First-principles data

compound, symmetry, system, functional, mean EB(Li 1s) with the core hole included [eV], range of Li 1s core-level binding energies across sites [eV]
Li2CdGe, No. 216, element: Li, "r²SCAN, with a core hole", 56.07, 0.30